R-3m NaYS2(0001) on P-3m1 Ag2BaS2(0001); r2SCAN+rVV10; interface separation energy 0.99 J/m^2; d_min (film–substrate) 2.44 angstrom; interface dipole -3.45 eV
L10 NbIr(101) on top of α-AlAsO₄(011̄2); r2SCAN+rVV10 (remark: this method failed a lab check: work of separation); interface separation energy 2.41 J/m^2
cubic CeO₂(111) on top of trigonal CaMg₂As₂(0001); r2SCAN+rVV10; interface separation energy 0.86 J/m^2; d_min (film–substrate) 2.03 angstrom; interface dipole 0.61 eV
W(110)–Mo-terminated A15-type Mo₃Si(001) interface; r2SCAN+rVV10; work of interfacial separation per unit area 4.45 J/m^2; work of adhesion (lesser of the work of separation and twice the metal surface energy) 4.45 J/m^2; Young–Dupré contact angle 82 degrees; metal–substrate distance 1.88 angstrom
rhombohedral AlF₃(101̄4) on top of cubic Si(110); r2SCAN+rVV10; interface separation energy 0.79 J/m^2; d_min (film–substrate) 1.76 angstrom; interface dipole 1.26 eV
Pm-3m Ti3AlC(100) on P4/nmm BaHCl(001); r2SCAN+rVV10 (remark: this method failed a lab check: work of separation); interface separation energy 1.05 J/m^2
TiN(001)–WC-terminated ζ-Fe2N-type W₂C(110) interface; r2SCAN+rVV10; work of interfacial separation per unit area 2.64 J/m^2; work of adhesion (lesser of the work of separation and twice the metal surface energy) 2.64 J/m^2; Young–Dupré contact angle 61 degrees; metal–substrate distance 1.99 angstrom
δ-Ni₂Si(001) on top of orthorhombic Ag₃Sn(001); r2SCAN+rVV10; interface separation energy 2.53 J/m^2; d_min (film–substrate) 2.57 angstrom; contact potential difference V_CPD 0.31 eV
orthorhombic Co₂Si(001) on top of cubic CoSi₂(111); r2SCAN+rVV10; interface separation energy 3.48 J/m^2; d_min (film–substrate) 2.08 angstrom; contact potential difference V_CPD -0.36 eV
CoAl(110)–N-terminated TaN(112̄1) (ε-TaN type) interface; r2SCAN+rVV10; work of interfacial separation per unit area 3.02 J/m^2; work of adhesion (lesser of the work of separation and twice the metal surface energy) 3.02 J/m^2; Young–Dupré contact angle 83 degrees; metal–substrate distance 1.36 angstrom
Au(111)–Ga₂O₃(112̄0) (corundum type) interface; r2SCAN+rVV10 (remark: this method failed a lab check: a work of adhesion's change between two substrates); work of interfacial separation per unit area 0.72 J/m^2; work of adhesion (lesser of the work of separation and twice the metal surface energy) 0.72 J/m^2; Young–Dupré contact angle 115 degrees
Chevrel-phase Mo₃Te₄(101̄1) on top of orthorhombic TiSi(210); r2SCAN+rVV10; interface separation energy 1.27 J/m^2; d_min (film–substrate) 2.59 angstrom; contact potential difference V_CPD 0.48 eV
cubic BaS(100) on top of cubic InP(110); r2SCAN+rVV10; interface separation energy 0.42 J/m^2; d_min (film–substrate) 2.59 angstrom; interface dipole -1.54 eV
P21/m Bi2In4S9(001) on P-4m2 HgCdTe2(100) [zincblende (110)]; r2SCAN+rVV10; interface separation energy 0.34 J/m^2; d_min (film–substrate) 2.64 angstrom; interface dipole 0.00 eV
monoclinic HfSe₃(001) on top of hexagonal AlN(112̄0); r2SCAN+rVV10; interface separation energy 0.39 J/m^2; d_min (film–substrate) 2.88 angstrom; interface dipole -0.66 eV
P-4m2 InGaAs2(100) [zincblende (110)] on F-43m VFeSb(110); r2SCAN+rVV10; interface separation energy 2.40 J/m^2; d_min (film–substrate) 2.30 angstrom; interface dipole -0.01 eV
P-62m TaN(10-11) on I41/a SrWO4(001); r2SCAN+rVV10 (remark: this method failed a lab check: work of separation); interface separation energy 1.54 J/m^2
tetragonal MoO₂(100) on top of tetragonal FeF₂(101); r2SCAN+rVV10 (remark: this method failed a lab check: work of separation); interface separation energy 1.99 J/m^2
emplectite BiCuS₂(001) on top of orthorhombic InSbS₃(001); r2SCAN+rVV10; interface separation energy 0.24 J/m^2; d_min (film–substrate) 2.45 angstrom; interface dipole 0.15 eV
Au(001)–scheelite-type HfGeO₄(001) interface; r2SCAN+rVV10 (remark: this method failed a lab check: a work of adhesion's change between two substrates); work of interfacial separation per unit area 0.61 J/m^2; work of adhesion (lesser of the work of separation and twice the metal surface energy) 0.61 J/m^2; Young–Dupré contact angle 124 degrees
perovskite LaRhO₃(110) on top of tetragonal SrCu₂O₂(100); r2SCAN+rVV10; interface separation energy 1.90 J/m^2; d_min (film–substrate) 1.86 angstrom; interface dipole -0.06 eV
tetragonal Ba₃SiO₅(110) on top of columbite CaNb₂O₆(100); r2SCAN+rVV10; interface separation energy 1.97 J/m^2; d_min (film–substrate) 2.29 angstrom; interface dipole 0.77 eV
cubic AcH₂(110) on top of zinc-blende AlSb(110); r2SCAN+rVV10 (remark: this method failed a lab check: work of separation); interface separation energy 1.64 J/m^2
P41212 Ti5Si4(001) on I4/mmm TaNi2(001); r2SCAN+rVV10; interface separation energy 4.18 J/m^2; d_min (film–substrate) 2.15 angstrom; contact potential difference V_CPD -0.79 eV